DFT results

c-C(CH2CH3)CH2CH2CH2CH2CH2/Mo(321) was studied in rev-vdW-DF2, where its q_Bader(ads) equals -0.44 e, its adsorption-induced work function shift Δφ for a surface area of 1.11 nm² per adsorbate equals -0.95 eV and its highest adsorbate normal-mode frequency (harmonic approximation) equals 3010 cm⁻¹.